Simulation summary

- Ca-doped tetragonal (P42/nmc) HfO2 with Ca on 6.25% of cation sites and compensating vacancies on 3.12% of O sites, in-plane lattice fixed to the polar phase's (111) plane at +2% biaxial strain, most stable orientation of this phase, one Hf30Ca2O62 special quasirandom structure: PBEsol (remark: not checked against measurements; the tetragonal cell is distorted, and is tetragonal only on average) pseudocubic short-axis length 5.085 Å, intermediate pseudocubic lattice constant 5.139 Å, longest edge of the pseudocubic cell 5.156 Å
- amorphous TiO2 surface with OH groups at a density of 4.1 nm⁻², following the adsorption step Ru(DMBD)(CO)3 → Ru(DMBD)(CO)2* + CO, H2 adsorbed, slab cell with a surface area of 1.46 nm²: optB88-vdW//r2SCAN+rVV10 (remark: not checked against measurements; one patch of a glass that a learned potential made) energy of molecular adsorption, with negative values meaning bound -0.25 eV
- HF-induced Ge-Ge bond breaking in GeH(GeH3)F-GeH3 (a germanium cluster model) in water, 3 additional explicit water molecules, 1 M etchant, direct pathway without an adduct, not the lowest path found: ωB97M-V/C-PCM//B3LYP-D4 (remark: this method missed its lab check; ωB97M-V's barriers for Ge and SiGe are far above those from measured etch rates) Gibbs free energy of activation ΔG‡ at 25 °C for the greatest climb from the reactants or any previously reached minimum 164.3 kJ mol⁻¹
- gas-phase dissociation MoMeCl4⁻ → MoMeCl3⁻ + Cl: ωB97M-V//ωB97X-D3(BJ) (remark: not checked against measurements) dissociation energy D_0 3.44 eV
- diamond (carbon), Ag_i: DD-RSH-CAM (remark: a lower state may be missing; not converged with the cell's size; this method missed its lab check on levels) ZPL (e⁻ capture at q = +1) 3.18 eV, Franck–Condon shift for electron capture at charge +1 0.69 eV, avg. phonon energy (e⁻ capture at q = +1) 60 meV, classical nonradiative multiphonon (NMP) barrier for electron capture in charge state +1 2.24 eV, emission peak energy for radiative electron capture in charge state +1 2.49 eV, luminescence band width at 300 K for capture of an electron by the defect with charge +1 0.53 eV
- hydroxylated wurtzite ZnO(0001), with 5.6 bridging OH per nm², reaction Hf(NMe2)4 → Hf(NMe2)3* + NMe2* (with further changes of bonds; Hf(NMe2)4 = tetrakis(dimethylamido)hafnium), 1.08 nm² cell, gas at 10 Pa: transition-state theory on r2SCAN+rVV10 (remark: this method missed its lab check on sticking probabilities; crowded by its periodic images; the polar slab has an unscreened field; the saddle may be that of another motion; with estimated vibrations) log10 of the reactive sticking probability at 250 °C 0.0
- β-ZrF4(-111), reaction Zr* + 4 F* + Zn(C2H5)2(g) → Zr vacancy + ZrF3(C2H5)(g) + ZnF(C2H5)(g) at a top Zr atom (originally bonded to 6 F), 1.80 nm² cell: ωB97M-V//r2SCAN+rVV10 (remark: r2SCAN+rVV10 missed its lab check on which materials etch) total reaction energy per atom removed 3.89 eV
- 2H-tungsten disulphide, Ca_W: r2SCAN+rVV10 with HSE06 band edges acceptor ionization energy (0/-) 0.27 eV, (0/-) charge transition level below the CBM 1.31 eV, (-/2-) charge transition level above the VBM 0.83 eV, (-/2-) charge transition level below the CBM 0.75 eV
- the gas-phase dissociative electron attachment e⁻ + SiF2(NMe2) → SiF(NMe2) + F⁻: PBE0-D3(BJ)//ωB97X-D3(BJ) (remark: not checked against measurements) minimum energy thermochemically required for the reaction at 0 K 1.26 eV
- hydroxylated α-Al2O3(0001), with 15.3 bridging OH per nm², reaction O-H* + GaMe3 → O-GaMe2* + CH4 (first ligand exchange), 1.37 nm² cell: transition-state theory on r2SCAN+rVV10 (remark: this method missed its lab check on barriers) log10 of the surface reaction rate constant in s⁻¹, starting from the adsorbed state, at 100 °C -0.7, log10 of the surface reaction rate constant in s⁻¹, starting from the adsorbed state, at 200 °C 2.2, log10 of the surface reaction rate constant in s⁻¹, starting from the adsorbed state, at 300 °C 4.1, log10 of the surface reaction rate constant in s⁻¹, starting from the adsorbed state, at 400 °C 5.4
- rearranged model of NH2- and NH-bearing amorphous Si3N4 with F replacing NH2 at an areal density of 0.9 nm⁻², reaction NH2(surface) + 1/2 F2(g) → F(surface) + 1/2 N2(g) + H2(g), A = 1.16 nm² per surface cell: HSE06//r2SCAN+rVV10 (remark: not checked against measurements; its edge-sharing tetrahedra may be unusually reactive; one patch of a glass that a learned potential made) avg. reaction energy, zero to current coverage -2.92 eV
- gas-phase dissociative electron attachment e⁻ + NHiPr → MeCH=NH + CH3⁻, parent molecule: isopropylaminyl radical: r2SCAN-D4//ωB97X-D3(BJ) (remark: not checked against measurements) minimum energy thermochemically required for the reaction at 0 K 0.84 eV